Calculated properties

At the r2SCAN+rVV10 level, RbK2InCl6 (space group R3, no. 146) shows a shortest In–Cl distance of 2.53 Å, a shortest K–Cl distance of 3.05 Å and a shortest Rb–Cl distance of 3.11 Å.
At the r2SCAN+rVV10 level, In3ZrSe6 (space group P2_1/m, no. 11) shows a shortest In–Se distance of 2.54 Å and a shortest Zr–Se distance of 2.81 Å.
According to r2SCAN, LaZn (space group Cmcm) has a shortest Zn–Zn bond length of 2.71 Å and a shortest La–Zn distance of 3.18 Å.
At the r2SCAN+U level, KVCl2F2 (space group Cmmm) shows a shortest V–F distance of 1.94 Å, a shortest V–Cl distance of 2.39 Å and a shortest K–Cl distance of 3.21 Å.
At the r2SCAN+rVV10 level, SiPI (space group Pca2_1, no. 29) shows a shortest Si–P distance of 2.24 Å and a shortest Si–I distance of 2.47 Å.
According to r2SCAN+rVV10, FrAu2As (space group Cmcm, no. 63) has a shortest Au–As distance of 2.45 Å and a shortest Fr–Au distance of 3.65 Å.
At the r2SCAN level, Sr2YBiO6 (space group Fm-3m) shows a shortest Bi–O distance of 2.06 Å, a shortest Y–O distance of 2.18 Å and a shortest Sr–O distance of 3.00 Å.
At the r2SCAN+rVV10 level, Ba3Pd4Sb4 (space group C2/m, no. 12) shows a shortest Pd–Sb distance of 2.64 Å and a shortest Ba–Pd distance of 3.40 Å.
According to r2SCAN, ScPd2Zn10 (space group Fmmm, no. 69) has a shortest Zn–Zn bond length of 2.54 Å, a shortest Pd–Zn distance of 2.56 Å and a shortest Sc–Zn distance of 3.00 Å.
At the r2SCAN level, Sr2CaAu4Sn3 (space group P-4m2, no. 115) shows a shortest Au–Sn distance of 2.67 Å, a shortest Ca–Au distance of 2.90 Å and a shortest Sr–Au distance of 3.50 Å.
At the r2SCAN level, Ti3Rh2Zn3 (space group P-62m) shows a shortest Ti–Rh distance of 2.56 Å and a shortest Zn–Zn bond length of 2.67 Å.
According to r2SCAN, Ca2Au2Sn (space group Immm, no. 71) has a shortest Au–Au bond length of 2.75 Å, a shortest Au–Sn distance of 2.89 Å and a shortest Ca–Au distance of 3.11 Å.
According to r2SCAN, Nb3Ni5Sb5 (space group C2, no. 5) has a shortest Nb–Ni distance of 2.43 Å and a shortest Ni–Sb distance of 2.51 Å.
According to r2SCAN, La8N5 (space group C2/m, no. 12) has a shortest La–N distance of 2.51 Å.
According to r2SCAN, YUAsO (space group P4/nmm, no. 129) has a shortest U–O distance of 2.40 Å and a shortest Y–As distance of 2.89 Å.
According to r2SCAN, CaFeIrC2 (space group Cm, no. 8) has a shortest Fe–C distance of 1.88 Å, a shortest Ir–C distance of 2.00 Å and a shortest Ca–C distance of 2.74 Å.
According to r2SCAN, Cu2Au5Zn5 (space group C2/m, no. 12) has a shortest Cu–Zn distance of 2.52 Å, a shortest Cu–Au distance of 2.68 Å and a shortest Au–Zn distance of 2.69 Å.
At the r2SCAN level, Rb3Ag(SeO4)2 (space group P-3m1, no. 164) shows a shortest Se–O distance of 1.63 Å, a shortest Ag–O distance of 2.47 Å and a shortest Rb–O distance of 2.74 Å.
At the r2SCAN level, Sr2IrSn2 (space group C2/m, no. 12) shows a shortest Ir–Sn distance of 2.66 Å, a shortest Sr–Ir distance of 3.29 Å and a shortest Sr–Sn distance of 3.37 Å.
According to r2SCAN, Fr3NaLi2(BO3)2 (space group P-1, no. 2) has a shortest B–O distance of 1.38 Å, a shortest Li–O distance of 1.90 Å, a shortest Na–O distance of 2.34 Å and a shortest Fr–O distance of 2.98 Å.
According to r2SCAN, RhPt3Zn (space group Cmcm, no. 63) has a shortest Pt–Zn distance of 2.68 Å and a shortest Rh–Pt distance of 2.70 Å.
At the r2SCAN level, Cu2AlF6 (space group Pnnm) shows a shortest Al–F distance of 1.80 Å and a shortest Cu–F distance of 1.98 Å.
According to r2SCAN, ZrTiPdCu (space group P4mm, no. 99) has a shortest Ti–Pd distance of 2.67 Å, a shortest Pd–Cu distance of 2.68 Å and a shortest Zr–Cu distance of 2.78 Å.
According to r2SCAN+U, Fr2NaMo3F12 (space group R-3m, no. 166) has a shortest Mo–F distance of 2.02 Å, a shortest Na–F distance of 2.28 Å and a shortest Fr–F distance of 3.16 Å.